## metathesis reaction TaHF₄ + AlH₃ → TaH₂F₃ + AlH₂F in the gas phase
ωB97X-D3(BJ) results
bond length r(Ta–F) (reactant 1, reacting bond): 1.85 Å
first-reactant Mayer bond order for the Ta–F bond that undergoes reaction: 1.06
Hirshfeld stockholder charge of the first reactant's tantalum atom: 0.94 e
Al–H bond length (reacting bond, second reactant): 1.59 Å
MBO of the reacting Al–H bond in reactant 2: 0.95
q_Hirshfeld(Al) in reactant 2: 0.49 e